compound & space group & functional & electron occupation of the 4d subshell per zirconium atom & centre of gravity of the occupied Zr 4d states with respect to the Fermi energy [eV] & electron occupation of the 3d subshell per copper atom & centre of gravity of the occupied Cu 3d states with respect to the Fermi energy [eV] & electron occupation of the 4s subshell per arsenic atom & centre of gravity of the occupied As 4s states with respect to the Fermi energy [eV] \\
\hline
Zr2Cu4As5 & I4/mmm & r²SCAN & 3.1 & -3.39 & 9.7 & -3.43 & 1.6 & -11.94 \\